Formula	Space group	System	Method	Remark	Surface energy per unit area [J/m^2]
SrZnO2	R-3m	(11-20) surface, 5.7 Å film	HSE06	-	0.55
BiSc$_5$Se$_4$(001) slab	Immm, orthorhombic	9.7 Å film	BEEF-vdW	doubtful: it includes the strain energy of another functional's geometry	0.83
CrN(11-20) slab	P6$_3$/mmc, hexagonal	4.0 Å film	r2SCAN	doubtful: it includes the strain energy of another functional's geometry	2.79
CoAs$_2$O$_6$(10-11) slab	P-31m, trigonal	6.1 Å film	r2SCAN	not the ground state	1.04
Mo$_3$Ta$_5$(110) slab	P4/mmm, tetragonal	11.4 Å film	BEEF-vdW	doubtful: it includes the strain energy of another functional's geometry	2.69
Ga$_4$CuY$_5$(110) slab	P4/mmm, tetragonal	4.9 Å film	HISS	doubtful: it includes the strain energy of another functional's geometry	1.08
MgYPt4Al2	R-3m	(11-20) surface, 4.3 Å film	r2SCAN	-	1.43
GaRuV(110) slab	I4mm, tetragonal	10.6 Å film	PBEsol	-	1.93
CsAgTeCl6	P312	(11-20) surface, 6.9 Å film	HSE06	doubtful: it includes the strain energy of another functional's geometry	0.08
La3Bi2S	P-3m1	(11-20) surface, 8.9 Å film	HISS	doubtful: it includes the strain energy of another functional's geometry	0.88
RhNiCuZn	F-43m	(110) surface, 4.1 Å film	HSE06	doubtful: it includes the strain energy of another functional's geometry	1.14
Cd$_2$BeSeTe$_2$(100) slab	Imm2, orthorhombic	8.4 Å film	HSE06	-	0.16